Computed values

Compound	Symmetry	Theory	Band-gap shift per unit pressure [meV/GPa]	Calculated hydrostatic deformation potential of the gap (dE_g/dlnV) [eV]	Calculated dE_g^dir/d ln V [eV]	B [GPa]
monoclinic Ba$_{2}$Y$_{2}$O$_{5}$	C2/m	r²SCAN	-10.3	1.09	1.08	106